Calculated properties

The (001) surface of rock-salt TiN [Fm-3m] (16.8 Å film) was studied in MEAM (force field), where its surface energy σ equals 2.30 J m-2.
The (110) surface of MgO [F-43m] (4.9 Å film) was studied in AM05 (remark: doubtful: it includes the strain energy of another functional's geometry), where its surface energy σ equals 1.45 J m-2. Experimentally, MgO (Fm-3m) has a surface energy of 1.2 J/m² (experimental).
Within DFT (r2SCAN), a rhombohedral W3Re(0001) slab [R-3m, rhombohedral] (5.4 Å thin film) (remark: doubtful: it includes the strain energy of another functional's geometry) is found to have a surface energy σ of 3.63 J m-2.
Within SevenNet-l3i5 (machine-learned potential), a tetragonal NaAlGe(100) slab [P4/nmm, tetragonal] (10.4 Å thin film) is found to have a surface energy σ of 0.45 J m-2.
Within SevenNet-l3i5 (machine-learned potential), a wurtzite CdSe(11-20) slab (6.5 Å thin film) is found to have a surface energy σ of 0.26 J m-2.
The (001) surface of pyrite-type SnO2 [Pa-3] (5.1 Å film) was studied in rigid-ion Morse (force field), where its surface energy σ equals 2.15 J m-2.
an orthorhombic SrSnO3(001) slab [Pnma, orthorhombic] (11.6 Å thin film) was studied in DFT (PBE), where its surface energy σ equals 1.08 J m-2.
a trigonal NiCuIn(11-20) slab [P3m1, trigonal] (10.6 Å thin film) was studied in DFT (PBE), where its surface energy σ equals 1.08 J m-2.
Within PET-OMat-S (machine-learned potential), a hexagonal Ni2AsBi(11-20) slab [P-6m2, hexagonal] (5.7 Å thin film) is found to have a surface energy σ of 0.78 J m-2.
a hexagonal Pd2Ge(10-10) slab (17.3 Å thin film) was studied in DFT (LDA), where its surface energy σ equals 1.73 J m-2.
an orthorhombic HfVSi4(010) slab [Amm2, orthorhombic] (3.6 Å thin film) was studied in DFT (PBE), where its surface energy σ equals 1.90 J m-2.
Within DFT (PBE), a tetragonal ZnP2(001) slab (4.6 Å thin film) (remark: doubtful: it includes the strain energy of another functional's geometry) is found to have a surface energy σ of 0.51 J m-2.
a rhombohedral GaAl4Sb5(11-20) slab [R3m, rhombohedral] (8.7 Å thin film) was studied in DFT (r2SCAN), where its surface energy σ equals 0.62 J m-2.
an orthorhombic ZrTiSi2(010) slab [Pmc21, orthorhombic] (10.4 Å thin film) was studied in DFT (PBEsol) (remark: doubtful: it includes the strain energy of another functional's geometry), where its surface energy σ equals 2.54 J m-2.
Within DFT (PBEsol), a tetragonal HfZrS4(100) slab [I-4m2, tetragonal] (10.1 Å thin film) (remark: doubtful: it includes the strain energy of another functional's geometry) is found to have a surface energy σ of 0.35 J m-2.
Within PET-OMAD-S (machine-learned potential), a tetragonal LaAlO3(100) slab [I4/mcm, tetragonal] (10.8 Å thin film) is found to have a surface energy σ of 1.00 J m-2.